Calculations on GaAlAsSb in R3m, No. 160 ((0001) biaxial strain, ε∥ = +2.4%, ε⊥ = 0) with PET-OMAD-S (machine-learned potential) yield a wavenumber of the lowest-lying optical phonon at the Brillouin zone centre (negative if imaginary) of 55.84 1/cm. With SevenNet-0 (machine-learned potential), we obtain for Sc2SnO5 in Cmcm a wavenumber of the lowest-lying optical phonon at the Brillouin zone centre (negative if imaginary) of 97.98 1/cm. Calculations on tantalum disilicide in I4/mmm, No. 139 with PBE+SOC yield a wavenumber of the lowest-lying optical phonon at the Brillouin zone centre (negative if imaginary) of 260.6 1/cm. With GGA-PBE, we obtain for 2H-aluminium phosphide a wavenumber of the lowest-lying optical phonon at the Brillouin zone centre (negative if imaginary) of 105.2 1/cm and a mean high-frequency relative permittivity of 8.178. Measurements on AlP (zinc-blende, F-43m) find an electronic permittivity of 7.5. Calculations on YInOSe in R3m, No. 160 with MACE-MPA-0 (machine-learned potential) yield a wavenumber of the lowest-lying optical phonon at the Brillouin zone centre (negative if imaginary) of 73.43 1/cm. Calculations on NiCuAl2 intermetallic in P4/mmm, No. 123 (+3% strain along [001], no Poisson relaxation) with r²SCAN yield a wavenumber of the lowest-lying optical phonon at the Brillouin zone centre (negative if imaginary) of 145.0 1/cm. With MACE-MPA-0 (machine-learned potential), we obtain for LiIrGa2 intermetallic in Fm-3m, No. 225 a wavenumber of the lowest-lying optical phonon at the Brillouin zone centre (negative if imaginary) of 115.3 1/cm. With MACE-MPA-0 (machine-learned potential), we obtain for molybdenum hafnium titanium oxide (Mo2HfTiO8) in Immm, No. 71 a wavenumber of the lowest-lying optical phonon at the Brillouin zone centre (negative if imaginary) of -121.2 1/cm.